Calculated properties

Compound & Case & Method & Remark & Mode-averaged phonon-defect scattering rate at ν = 1.5 THz [ns⁻¹] & Mode-averaged phonon-defect scattering rate at ν = 2 THz [ns⁻¹] & Mode-averaged phonon-defect scattering rate at ν = 3 THz [ns⁻¹] & Mode-averaged phonon-defect scattering rate at ν = 4 THz [ns⁻¹] & Mode-averaged phonon-defect scattering rate at ν = 6 THz [ns⁻¹] \\
\hline
beta-gallium sesquioxide & C(O) center, threefold O site, two Ga_tet neighbors, charge -1, 1 unpaired spin, free-carrier scattering neglected, 1e20 cm⁻³ defects & PBEsol (partly with r²SCAN force constants) + T-matrix and Boltzmann transport & the same calculation in r2SCAN missed its lab check on dopants that give free carriers; the defect's scattering is probably a little low; leaves out scattering by the defect's spin or reorientation & 0.47 & 2.1 & 16 & 38 & 36 \\